r2SCAN+rVV10 gives Bi on Se's site in Ge4Se3S (P-1) (an ordered alloy, on the 2i site with 3 Ge neighbours at a mean 2.57 Å) a distance from the Bi atom to its nearest neighbour, Ge (charge -1) of 2.76 Å and a displacement of the Bi atom from the lattice site (charge -1) of 0.18 Å.